Simulation summary

Ag1 Ca6 Pd5 (space group Cmmm), neutral Ca antisite on the Pd site (Ca_Pd) (site 3 of 3), 36 atoms per supercell | HSE12s | density of states within about 0.4 eV of the Fermi level 0.312 states/eV per atom